Computed values

With r2SCAN, we obtain for a freestanding nanowire (growth direction [10-10], diameter 1.02 nm) of titanium (P63/mmc) (24-atom repeat unit) (remark: magnetic here, unlike the bulk, perhaps spuriously; a lower magnetic state may have been missed) a g(E_F), electronic density of states per atom at the Fermi level of 0.609 states/(eV atom).
Calculations on a freestanding (110) thin film (t = 1.13 nm) of cobalt disilicide (Fm-3m) (slab of 6 atomic layers, ordered H adlayer (5 atoms/nm²) on the top surface) with RPBE on rescaled r2SCAN geometries yield a density of states at the Fermi energy per conductor atom of 0.436 states/(eV atom).
Calculations on F randomly substituted for Ir in iridium (Fm-3m) (2.9 for every 100 atomic sites of the perfect crystal) with LDA on PBEsol geometries (remark: many defects may have changed form on relaxing; not fully relaxed) yield a g(E_F), electronic density of states per atom at the Fermi level of 0.90 states/(eV atom).